Computed values

[r²SCAN] 1T-silicon ditelluride, Mn(Si) center, on 1 of 9 sublattice sites (remark: doubtful: it includes the strain energy of another functional's geometry): substitution energy = -1.43 eV
[optB88-vdW] CaPdAl6 (space group P4/mmm), In(Pd) center, on 1 of 4 sublattice sites (remark: doubtful: it includes the strain energy of another functional's geometry): substitution energy = 2.96 eV
[GGA-PBEsol] strontium dialuminate (SrAl4O7) (space group C2/c), Br(O) center (site 1 of 4), on 1 of 28 sublattice sites: substitution energy = 6.12 eV
[MS2] Mg2YAu (space group F-43m), Sc(Y) center, on 1 of 8 sublattice sites (remark: doubtful: it includes the strain energy of another functional's geometry): substitution energy = 0.14 eV
[r²SCAN] NbAsTe (space group C2/m), W substituting for Nb, 1 in 10: substitution energy = 2.16 eV
[AM05] B2 PdIn, Sc(In) center, on 1 of 16 sublattice sites (remark: doubtful: it includes the strain energy of another functional's geometry): substitution energy = -1.20 eV
[r²SCAN] CaLa3Ti4O12 (space group Pm), F(O) center (site 7 of 8), on 1 of 24 sublattice sites: substitution energy = 1.06 eV
[r²SCAN] NbCo4Cu (space group F-43m), Zn substituting for Co, 1 in 16: substitution energy = 0.08 eV
[r²SCAN] Co2FeAl (space group Fm-3m), Sb(Fe) center, on 1 of 8 sublattice sites: substitution energy = 1.40 eV
[GGA-PBEsol] ordered In0.6Ga0.4As0.6Sb0.4 (space group F222), Fe(Ga) center, on 1 of 6 sublattice sites (remark: doubtful): substitution energy = 1.78 eV
[SevenNet-0 (machine-learned potential)] Ba3Zn2Sn2 (space group C2/m), Cs(Ba) center (8-fold site), on 1 of 12 sublattice sites: substitution energy = 1.31 eV
[MS-PBEl] Ti3TaC2N2 (space group R-3m), Nb(Ta) center, on 1 of 4 sublattice sites (remark: doubtful: it includes the strain energy of another functional's geometry): substitution energy = 0.08 eV
[MACE-MPA-0 (machine-learned potential)] MgScInS4 (space group Imma), O(S) center (next to 1 In, 1 Mg and 2 Sc), on 1 of 16 sublattice sites: substitution energy = -1.60 eV
[GGA-PBEsol] ScPdSn (space group P-62c), Cd(Pd) center (10-fold site), on 1 of 12 sublattice sites (remark: doubtful): substitution energy = 1.48 eV
[PET-OMat-S (machine-learned potential)] Au6Zn8Sn (space group R-3), Ni(Zn) center (6-fold site), on 1 of 16 sublattice sites: substitution energy = 0.93 eV
[HSE] La4GaSn3 (space group Pmm2), Pb substituting for Sn (site 2 of 3), 1 in 12: substitution energy = 0.35 eV